Calculated properties

crystal & case & theory & remark & result \\
\hline
polar o-ZrO$_2$ co-doped on the cation sublattice with Y (6.25%) and W (3.12%) & unstressed, disorder represented by a single Zr$_{29}$Y$_2$WO$_{64}$ quasirandom cell & DFT-LDA & - & mean static permittivity (at fixed strain) 25.1; static permittivity along the long axis a (at fixed strain) 21.6; static permittivity along b (at fixed strain) 27.5; static permittivity along the polar axis c (at fixed strain) 26.1 \\
monoclinic Hf$_{0.75}$Zr$_{0.25}$O$_2$, space group P21/c, doped with gallium (12.5% of cation sites) and containing 3.12% compensating oxygen vacancies & unstressed, disorder represented by a single Hf$_{21}$Zr$_7$Ga$_4$O$_{62}$ quasirandom cell & r2SCAN+rVV10 & - & mean static permittivity (at fixed strain) 17.8; lowest principal static permittivity (at fixed strain) 14.9; middle principal static permittivity (at fixed strain) 18.3; highest principal static permittivity (at fixed strain) 20.2 \\
P21/c-phase Hf$_{0.5}$Zr$_{0.5}$O$_2$ with 3.12% of the cation sites taken by La and 1.56% of the anion sites taken by H & unstressed, disorder represented by a single Zr$_{16}$Hf$_{15}$LaO$_{63}$H quasirandom cell & HSE06 hybrid DFT & - & mean static permittivity (at fixed strain) 18.5; lowest principal static permittivity (at fixed strain) 15.6; middle principal static permittivity (at fixed strain) 19.1; highest principal static permittivity (at fixed strain) 20.7 \\
TiO$_2$ (anatase, 16 f.u.) with Ti partially replaced by 3 V and 1 Li & stress-free P1 cell, most stable atomic arrangement found, axes from the ideal anatase lattice (a ≤ b), evaluated for a single domain at 0 K with strain clamped & DFT (PBEsol) & the same calculation in r2SCAN+rVV10 missed its lab check; the cell is polar, so this may be a frozen ferroelectric's response & mean static permittivity 59.8; static permittivity along a 69.9; static permittivity along b 79.6; static permittivity along c 29.8 \\
polar orthorhombic (Pca21) Hf0.75Zr0.25O2 with Ti on 6.25% of the cation sites & stress-free, one quasi-random Hf23Zr7Ti2O64 cell & DFT (PBEsol) & - & mean static permittivity (at fixed strain) 25.5; static permittivity along the long axis a (at fixed strain) 22.4; static permittivity along b (at fixed strain) 28.5; static permittivity along the polar axis c (at fixed strain) 25.6 \\
polar orthorhombic (Pca21) ZrO2 with Ca on 6.25% of the cation sites and Nb on 12.5% of the cation sites & stress-free, one quasi-random Zr26Nb4Ca2O64 cell & r2SCAN meta-GGA & - & mean static permittivity (at fixed strain) 29.5; static permittivity along the long axis a (at fixed strain) 23.3; static permittivity along b (at fixed strain) 34.1; static permittivity along the polar axis c (at fixed strain) 31.1 \\
Ba/Ta co-substituted Hf$_{0.5}$Zr$_{0.5}$O$_2$ (monoclinic, P21/c) with cation fractions of 3.12% and 6.25%, respectively & unstressed, disorder represented by a single Zr$_{15}$Hf$_{14}$Ta$_2$BaO$_{64}$ quasirandom cell & r2SCAN meta-GGA & - & mean static permittivity (at fixed strain) 20.4; lowest principal static permittivity (at fixed strain) 16.4; middle principal static permittivity (at fixed strain) 21.7; highest principal static permittivity (at fixed strain) 23.2 \\
La/V co-substituted HfO$_2$ (monoclinic, P21/c) with cation fractions of 9.38% and 9.38%, respectively & unstressed, disorder represented by a single Hf$_{26}$La$_3$V$_3$O$_{64}$ quasirandom cell & DFT (PBEsol) & - & mean static permittivity (at fixed strain) 24.1; lowest principal static permittivity (at fixed strain) 19.4; middle principal static permittivity (at fixed strain) 25.4; highest principal static permittivity (at fixed strain) 27.6 \\
a (001) superlattice of anatase TiO2 and SiO2 & 5 and 1 cation planes in turn, stress-free, space group C2, the ideal anatase cell's axes a ≤ b, single domain at 0 K and fixed strain & DFT-LDA & the same calculation in r2SCAN+rVV10 missed its lab check; functionals give different space groups & mean static permittivity 27.7; static permittivity normal to the layers 18.4; static permittivity along a 32.3; static permittivity along b 32.3; static permittivity along c 18.4 \\
polar orthorhombic (Pca21) ZrO2 with N on 1.56% of the anion sites and H on 1.56% of the anion sites & stress-free, Zr32O62NH cell & DFT (PBEsol) & - & mean static permittivity (at fixed strain) 26.2; static permittivity along the long axis a (at fixed strain) 22.8; static permittivity along b (at fixed strain) 28.1; static permittivity along the polar axis c (at fixed strain) 27.8 \\
germanium-doped Hf$_{0.75}$Zr$_{0.25}$O$_2$ in the polar Pca2_1 phase, Ge on 6.25% of cation sites & unstressed, disorder represented by a single Hf$_{23}$Zr$_7$Ge$_2$O$_{64}$ quasirandom cell & DFT (PBEsol) & - & mean static permittivity (at fixed strain) 24.6; static permittivity along the long axis a (at fixed strain) 20.2; static permittivity along b (at fixed strain) 27.6; static permittivity along the polar axis c (at fixed strain) 26.1 \\
monoclinic (P21/c) Hf0.5Zr0.5O2 with Ho on 18.8% of the cation sites and compensating vacancies on 4.69% of the O sites & stress-free, one quasi-random Hf13Zr13Ho6O61 cell & HSE06 hybrid DFT & - & mean static permittivity (at fixed strain) 17.4; lowest principal static permittivity (at fixed strain) 15.5; middle principal static permittivity (at fixed strain) 17.9; highest principal static permittivity (at fixed strain) 18.8 \\
ZrO$_2$ in the tetragonal P42/nmc phase with 6.25% barium and 12.5% tantalum substitution on the cation sublattice & unstressed, disorder represented by a single Zr$_{26}$Ta$_4$Ba$_2$O$_{64}$ quasirandom cell & r2SCAN+rVV10 & this method missed its lab check; the tetragonal cell is distorted, and is tetragonal only on average & mean static permittivity (at fixed strain) 31.3; lowest principal static permittivity (at fixed strain) 29.1; middle principal static permittivity (at fixed strain) 31.0; highest principal static permittivity (at fixed strain) 33.8 \\
Y/H co-substituted tetragonal HfO$_2$ of space group P42/nmc, with Y on 3.12% of cation sites and H on 1.56% of anion sites & unstressed, disorder represented by a single Hf$_{31}$YO$_{63}$H quasirandom cell & DFT-LDA & the same calculation in r2SCAN+rVV10 missed its lab check; functionals disagree widely & mean static permittivity (at fixed strain) 57.0; lowest principal static permittivity (at fixed strain) 18.6; middle principal static permittivity (at fixed strain) 74.5; highest principal static permittivity (at fixed strain) 78.1 \\
tetragonal HfO$_2$:Se (P42/nmc), 3.12% anion-site substitution & relaxed lattice, Hf$_{32}$O$_{62}$Se$_2$ simulation cell & r2SCAN meta-GGA & the same calculation in r2SCAN+rVV10 missed its lab check; the tetragonal cell is distorted, and is tetragonal only on average & mean static permittivity (at fixed strain) 28.6; lowest principal static permittivity (at fixed strain) 19.3; middle principal static permittivity (at fixed strain) 30.5; highest principal static permittivity (at fixed strain) 35.9 \\
scandium- and phosphorus-doped TiO$_2$ anatase (1 Sc and 1 P in place of titanium in 16 formula units) & stress-free P1 cell, most stable atomic arrangement found, axes from the ideal anatase lattice (a ≤ b), evaluated for a single domain at 0 K with strain clamped & DFT-LDA & the same calculation in r2SCAN+rVV10 missed its lab check; the cell is polar, so this may be a frozen ferroelectric's response & mean static permittivity 44.6; static permittivity along a 57.2; static permittivity along b 53.8; static permittivity along c 22.7 \\
tetragonal Hf$_{0.5}$Zr$_{0.5}$O$_2$ in P42/nmc with Gd at 6.25% and Ti at 3.12% of the cation sites and O vacancies at 1.56% of the O sites for charge neutrality & unstressed, disorder represented by a single Zr$_{15}$Hf$_{14}$Gd$_2$TiO$_{63}$ quasirandom cell & DFT (PBEsol) & the same calculation in r2SCAN+rVV10 missed its lab check & mean static permittivity (at fixed strain) 42.5; lowest principal static permittivity (at fixed strain) 23.2; middle principal static permittivity (at fixed strain) 49.5; highest principal static permittivity (at fixed strain) 54.7 \\
rutile TiO$_2$ supercell (16 formula units) with 1 S substituting for O & stress-free, space group Fmm2, the ideal rutile cell's axes a ≤ b, single domain at 0 K and fixed strain & DFT (PBEsol) & the same calculation in r2SCAN+rVV10 missed its lab check; the rutile cell can't hold a distortion that may lower it; a very soft mode makes the permittivity uncertain along one axis; the cell is polar, so this may be a frozen ferroelectric's response; undoped rutile TiO2 comes out much too soft & mean static permittivity 415; static permittivity along a 363; static permittivity along b 363; static permittivity along c 520 \\
polar orthorhombic (Pca21) HfO2 with Ca on 3.12% of the cation sites and Mo on 3.12% of the cation sites & stress-free, one quasi-random Hf30CaMoO64 cell & r2SCAN meta-GGA & - & mean static permittivity (at fixed strain) 23.2; static permittivity along the long axis a (at fixed strain) 20.3; static permittivity along b (at fixed strain) 25.0; static permittivity along the polar axis c (at fixed strain) 24.3 \\
Ge/Ti co-substituted ZrO$_2$ (monoclinic, P21/c) with cation fractions of 6.25% and 6.25%, respectively & unstressed, disorder represented by a single Zr$_{28}$Ge$_2$Ti$_2$O$_{64}$ quasirandom cell & r2SCAN meta-GGA & - & mean static permittivity (at fixed strain) 22.2; lowest principal static permittivity (at fixed strain) 17.9; middle principal static permittivity (at fixed strain) 23.3; highest principal static permittivity (at fixed strain) 25.3 \\